Q: What does HSE06 + Boltzmann transport with a constant mean free path give for KRh2P2 in I4/mmm, tetragonal (structure optimized with r2SCAN) (remark: not checked against measurements)?
A: The transverse ordinary magnetoresistance Δρ/ρ0 (three-axis mean, B × mean free path = 100 T·nm) is 0.76 %, the transverse ordinary magnetoresistance Δρ/ρ0 (three-axis mean, B × mean free path = 1000 T·nm) is 29 %, the three-axis-averaged longitudinal orbital magnetoresistance at Bλ = 100 T·nm is 0.27 % and the three-axis-averaged longitudinal orbital magnetoresistance at Bλ = 1000 T·nm is 14 %.

Task: estimate the PBEsol + Boltzmann transport with a constant mean free path result for ZrMoGe in Pnma, orthorhombic (after r2SCAN structural relaxation, unit cell with b < a < c) (remark: not checked against measurements).
Answer: transverse ordinary magnetoresistance Δρ/ρ0 (three-axis mean, B × mean free path = 100 T·nm) 3.2 %, transverse ordinary magnetoresistance Δρ/ρ0 (three-axis mean, B × mean free path = 1000 T·nm) 77 %, three-axis-averaged longitudinal orbital magnetoresistance at Bλ = 100 T·nm 1.4 % and three-axis-averaged longitudinal orbital magnetoresistance at Bλ = 1000 T·nm 26 %

Task: estimate the r2SCAN + Boltzmann transport with a constant mean free path result for NiH in Fm-3m (r2SCAN structure) (remark: not checked against measurements).
Answer: transverse ordinary magnetoresistance Δρ/ρ0 (three-axis mean, B × mean free path = 100 T·nm) 0.052 %, transverse ordinary magnetoresistance Δρ/ρ0 (three-axis mean, B × mean free path = 1000 T·nm) 3.3 %, three-axis-averaged longitudinal orbital magnetoresistance at Bλ = 100 T·nm 0.085 % and three-axis-averaged longitudinal orbital magnetoresistance at Bλ = 1000 T·nm 7.5 %

Task: estimate the r2SCAN + Boltzmann transport with a constant mean free path result for Lu5Sn3 in P63/mcm (r2SCAN structure) (remark: not checked against measurements).
Answer: transverse ordinary magnetoresistance Δρ/ρ0 (three-axis mean, B × mean free path = 100 T·nm) 3.1 %, transverse ordinary magnetoresistance Δρ/ρ0 (three-axis mean, B × mean free path = 1000 T·nm) 62 %, three-axis-averaged longitudinal orbital magnetoresistance at Bλ = 100 T·nm 1.4 % and three-axis-averaged longitudinal orbital magnetoresistance at Bλ = 1000 T·nm 22 %

Q: What does PBEsol + Boltzmann transport with a constant mean free path give for rock salt TiC in Fm-3m, cubic (structure optimized with r2SCAN) (remark: not checked against measurements)?
A: The transverse ordinary magnetoresistance Δρ/ρ0 (three-axis mean, B × mean free path = 100 T·nm) is 1.3 %, the transverse ordinary magnetoresistance Δρ/ρ0 (three-axis mean, B × mean free path = 1000 T·nm) is 55 %, the three-axis-averaged longitudinal orbital magnetoresistance at Bλ = 100 T·nm is 0.14 % and the three-axis-averaged longitudinal orbital magnetoresistance at Bλ = 1000 T·nm is 3.1 %.

Task: estimate the HSE06 + Boltzmann transport with a constant mean free path result for HfVP in Pnma, orthorhombic (after r2SCAN structural relaxation, unit cell with b < a < c) (remark: not checked against measurements).
Answer: transverse ordinary magnetoresistance Δρ/ρ0 (three-axis mean, B × mean free path = 100 T·nm) 4.1 %, transverse ordinary magnetoresistance Δρ/ρ0 (three-axis mean, B × mean free path = 1000 T·nm) 120 %, three-axis-averaged longitudinal orbital magnetoresistance at Bλ = 100 T·nm 1.6 % and three-axis-averaged longitudinal orbital magnetoresistance at Bλ = 1000 T·nm 31 %

Task: estimate the PBEsol + Boltzmann transport with a constant mean free path result for padmaite (BiPdSe) (structure optimized with r2SCAN) (remark: not checked against measurements).
Answer: transverse ordinary magnetoresistance Δρ/ρ0 (three-axis mean, B × mean free path = 100 T·nm) 1.8 %, transverse ordinary magnetoresistance Δρ/ρ0 (three-axis mean, B × mean free path = 1000 T·nm) 69 %, three-axis-averaged longitudinal orbital magnetoresistance at Bλ = 100 T·nm 0.87 % and three-axis-averaged longitudinal orbital magnetoresistance at Bλ = 1000 T·nm 23 %

Task: estimate the LAK + Boltzmann transport with a constant mean free path result for Ru7B3 in P63mc, hexagonal (structure optimized with r2SCAN) (remark: not checked against measurements).
Answer: transverse ordinary magnetoresistance Δρ/ρ0 (three-axis mean, B × mean free path = 100 T·nm) 3.8 %, transverse ordinary magnetoresistance Δρ/ρ0 (three-axis mean, B × mean free path = 1000 T·nm) 75 %, three-axis-averaged longitudinal orbital magnetoresistance at Bλ = 100 T·nm 1.6 % and three-axis-averaged longitudinal orbital magnetoresistance at Bλ = 1000 T·nm 23 %

Q: What does HSE06 + Boltzmann transport with a constant mean free path give for Au4Al in P213 (r2SCAN structure) (remark: not checked against measurements)?
A: The transverse ordinary magnetoresistance Δρ/ρ0 (three-axis mean, B × mean free path = 100 T·nm) is 3.8 %, the transverse ordinary magnetoresistance Δρ/ρ0 (three-axis mean, B × mean free path = 1000 T·nm) is 94 %, the three-axis-averaged longitudinal orbital magnetoresistance at Bλ = 100 T·nm is 1.9 % and the three-axis-averaged longitudinal orbital magnetoresistance at Bλ = 1000 T·nm is 27 %.

Task: estimate the r2SCAN + Boltzmann transport with a constant mean free path result for ScNi in Pm-3m (r2SCAN structure) (remark: not checked against measurements).
Answer: transverse ordinary magnetoresistance Δρ/ρ0 (three-axis mean, B × mean free path = 100 T·nm) 0.44 %, transverse ordinary magnetoresistance Δρ/ρ0 (three-axis mean, B × mean free path = 1000 T·nm) 13 %, three-axis-averaged longitudinal orbital magnetoresistance at Bλ = 100 T·nm 0.32 % and three-axis-averaged longitudinal orbital magnetoresistance at Bλ = 1000 T·nm 8.5 %

Task: estimate the LAK + Boltzmann transport with a constant mean free path result for PbTaSe2 in P-6m2, hexagonal (structure optimized with r2SCAN) (remark: not checked against measurements; the lattice has imaginary phonons at 295 K in one or more functionals).
Answer: transverse ordinary magnetoresistance Δρ/ρ0 (three-axis mean, B × mean free path = 100 T·nm) 0.50 %, transverse ordinary magnetoresistance Δρ/ρ0 (three-axis mean, B × mean free path = 1000 T·nm) 19 %, three-axis-averaged longitudinal orbital magnetoresistance at Bλ = 100 T·nm 0.12 % and three-axis-averaged longitudinal orbital magnetoresistance at Bλ = 1000 T·nm 1.5 %

Q: What does LAK + Boltzmann transport with a constant mean free path give for Chevrel-phase NaMo6Se8 (structure optimized with r2SCAN) (remark: not checked against measurements)?
A: The transverse ordinary magnetoresistance Δρ/ρ0 (three-axis mean, B × mean free path = 100 T·nm) is 1.4 %, the transverse ordinary magnetoresistance Δρ/ρ0 (three-axis mean, B × mean free path = 1000 T·nm) is 37 %, the three-axis-averaged longitudinal orbital magnetoresistance at Bλ = 100 T·nm is 0.80 % and the three-axis-averaged longitudinal orbital magnetoresistance at Bλ = 1000 T·nm is 18 %.

Task: estimate the r2SCAN with spin–orbit coupling + Boltzmann transport with a constant mean free path result for LaNi2In in Pmma, orthorhombic (after r2SCAN structural relaxation, unit cell with b < a < c) (remark: not checked against measurements).
Answer: transverse ordinary magnetoresistance Δρ/ρ0 (three-axis mean, B × mean free path = 100 T·nm) 2.3 %, transverse ordinary magnetoresistance Δρ/ρ0 (three-axis mean, B × mean free path = 1000 T·nm) 56 %, three-axis-averaged longitudinal orbital magnetoresistance at Bλ = 100 T·nm 0.91 % and three-axis-averaged longitudinal orbital magnetoresistance at Bλ = 1000 T·nm 17 %

Task: estimate the r2SCAN + Boltzmann transport with a constant mean free path result for Ca2Pd2Ag in Immm, orthorhombic (r2SCAN-relaxed structure, a < b < c) (remark: not checked against measurements).
Answer: transverse ordinary magnetoresistance Δρ/ρ0 (three-axis mean, B × mean free path = 100 T·nm) 0.81 %, transverse ordinary magnetoresistance Δρ/ρ0 (three-axis mean, B × mean free path = 1000 T·nm) 32 %, three-axis-averaged longitudinal orbital magnetoresistance at Bλ = 100 T·nm 0.25 % and three-axis-averaged longitudinal orbital magnetoresistance at Bλ = 1000 T·nm 8.6 %

Task: estimate the LAK + Boltzmann transport with a constant mean free path result for Cu3AsSe4 in I-42m, tetragonal (structure optimized with r2SCAN) (remark: not checked against measurements).
Answer: transverse ordinary magnetoresistance Δρ/ρ0 (three-axis mean, B × mean free path = 100 T·nm) 2.5 %, transverse ordinary magnetoresistance Δρ/ρ0 (three-axis mean, B × mean free path = 1000 T·nm) 88 %, three-axis-averaged longitudinal orbital magnetoresistance at Bλ = 100 T·nm 1.9 % and three-axis-averaged longitudinal orbital magnetoresistance at Bλ = 1000 T·nm 27 %

Task: estimate the PBEsol + Boltzmann transport with a constant mean free path result for SrAg5 in P6/mmm, hexagonal (structure optimized with r2SCAN) (remark: not checked against measurements).
Answer: transverse ordinary magnetoresistance Δρ/ρ0 (three-axis mean, B × mean free path = 100 T·nm) 4.0 %, transverse ordinary magnetoresistance Δρ/ρ0 (three-axis mean, B × mean free path = 1000 T·nm) 67 %, three-axis-averaged longitudinal orbital magnetoresistance at Bλ = 100 T·nm 2.0 % and three-axis-averaged longitudinal orbital magnetoresistance at Bλ = 1000 T·nm 27 %

Task: estimate the LAK + Boltzmann transport with a constant mean free path result for Zr2Ni2In in P4/mbm (r2SCAN structure) (remark: not checked against measurements).
Answer: transverse ordinary magnetoresistance Δρ/ρ0 (three-axis mean, B × mean free path = 100 T·nm) 1.3 %, transverse ordinary magnetoresistance Δρ/ρ0 (three-axis mean, B × mean free path = 1000 T·nm) 31 %, three-axis-averaged longitudinal orbital magnetoresistance at Bλ = 100 T·nm 0.81 % and three-axis-averaged longitudinal orbital magnetoresistance at Bλ = 1000 T·nm 19 %

Task: estimate the LAK + Boltzmann transport with a constant mean free path result for CoSn-type RhPb (structure optimized with r2SCAN) (remark: not checked against measurements).
Answer: transverse ordinary magnetoresistance Δρ/ρ0 (three-axis mean, B × mean free path = 100 T·nm) 0.70 %, transverse ordinary magnetoresistance Δρ/ρ0 (three-axis mean, B × mean free path = 1000 T·nm) 23 %, three-axis-averaged longitudinal orbital magnetoresistance at Bλ = 100 T·nm 0.33 % and three-axis-averaged longitudinal orbital magnetoresistance at Bλ = 1000 T·nm 11 %

Q: What does LAK + Boltzmann transport with a constant mean free path give for YPtP in P-6m2, hexagonal (structure optimized with r2SCAN) (remark: not checked against measurements)?
A: The transverse ordinary magnetoresistance Δρ/ρ0 (three-axis mean, B × mean free path = 100 T·nm) is 0.24 %, the transverse ordinary magnetoresistance Δρ/ρ0 (three-axis mean, B × mean free path = 1000 T·nm) is 13 %, the three-axis-averaged longitudinal orbital magnetoresistance at Bλ = 100 T·nm is 0.039 % and the three-axis-averaged longitudinal orbital magnetoresistance at Bλ = 1000 T·nm is 2.3 %.

Q: What does PBEsol + Boltzmann transport with a constant mean free path give for stage-1 RbC8 (r2SCAN-relaxed structure, a < b < c) (remark: not checked against measurements)?
A: The transverse ordinary magnetoresistance Δρ/ρ0 (three-axis mean, B × mean free path = 100 T·nm) is 1.6 %, the transverse ordinary magnetoresistance Δρ/ρ0 (three-axis mean, B × mean free path = 1000 T·nm) is 52 %, the three-axis-averaged longitudinal orbital magnetoresistance at Bλ = 100 T·nm is 0.94 % and the three-axis-averaged longitudinal orbital magnetoresistance at Bλ = 1000 T·nm is 27 %.

Task: estimate the r2SCAN + Boltzmann transport with a constant mean free path result for CaAu2Si2 in I4/mmm, tetragonal (structure optimized with r2SCAN) (remark: not checked against measurements).
Answer: transverse ordinary magnetoresistance Δρ/ρ0 (three-axis mean, B × mean free path = 100 T·nm) 0.57 %, transverse ordinary magnetoresistance Δρ/ρ0 (three-axis mean, B × mean free path = 1000 T·nm) 19 %, three-axis-averaged longitudinal orbital magnetoresistance at Bλ = 100 T·nm 0.25 % and three-axis-averaged longitudinal orbital magnetoresistance at Bλ = 1000 T·nm 11 %

Q: What does r2SCAN + Boltzmann transport with a constant mean free path give for Sc3MgRu2 in P4/mmm, tetragonal (structure optimized with r2SCAN) (remark: not checked against measurements)?
A: The transverse ordinary magnetoresistance Δρ/ρ0 (three-axis mean, B × mean free path = 100 T·nm) is 1.6 %, the transverse ordinary magnetoresistance Δρ/ρ0 (three-axis mean, B × mean free path = 1000 T·nm) is 31 %, the three-axis-averaged longitudinal orbital magnetoresistance at Bλ = 100 T·nm is 0.28 % and the three-axis-averaged longitudinal orbital magnetoresistance at Bλ = 1000 T·nm is 5.2 %.

Task: estimate the HSE06 + Boltzmann transport with a constant mean free path result for ZrBe2 in P6/mmm, hexagonal (structure optimized with r2SCAN) (remark: not checked against measurements; the lattice has imaginary phonons at 295 K in one or more functionals).
Answer: transverse ordinary magnetoresistance Δρ/ρ0 (three-axis mean, B × mean free path = 100 T·nm) 0.25 %, transverse ordinary magnetoresistance Δρ/ρ0 (three-axis mean, B × mean free path = 1000 T·nm) 12 %, three-axis-averaged longitudinal orbital magnetoresistance at Bλ = 100 T·nm 0.096 % and three-axis-averaged longitudinal orbital magnetoresistance at Bλ = 1000 T·nm 3.8 %

Q: What does PBEsol + Boltzmann transport with a constant mean free path give for Mg5Ga2 in Ibam, orthorhombic (r2SCAN cell and atomic positions, with b > a > c) (remark: not checked against measurements)?
A: The transverse ordinary magnetoresistance Δρ/ρ0 (three-axis mean, B × mean free path = 100 T·nm) is 4.7 %, the transverse ordinary magnetoresistance Δρ/ρ0 (three-axis mean, B × mean free path = 1000 T·nm) is 77 %, the three-axis-averaged longitudinal orbital magnetoresistance at Bλ = 100 T·nm is 2.5 % and the three-axis-averaged longitudinal orbital magnetoresistance at Bλ = 1000 T·nm is 29 %.